Simulation summary

Task: estimate the r2SCAN+rVV10 result for amorphous Si57Ca43 oxynitride with 31% N (remark: a learned potential made the glass).
Answer: electronic dielectric constant 3.11 and total static dielectric constant 10.0

Q: What does r2SCAN+rVV10 give for a-ZrO2–HfO2–Ta2O5 (55.4 mol% ZrO2, 31.6 mol% HfO2, 13 mol% Ta2O5) (remark: a learned potential made the glass)?
A: The electronic dielectric constant is 4.67 and the total static dielectric constant is 22.6.

Q: What does r2SCAN+rVV10 give for a-Ta2O5–BaO–TiO2–Nb2O5 (38.2 mol% Ta2O5, 27.9 mol% BaO, 25 mol% TiO2, 8.8 mol% Nb2O5) (remark: a learned potential made the glass)?
A: The electronic dielectric constant is 4.08 and the total static dielectric constant is 20.0.

Task: estimate the r2SCAN+rVV10 result for a-As28Se21S51 (at.%) (remark: a learned potential made the glass).
Answer: electronic dielectric constant 6.26 and total static dielectric constant 8.29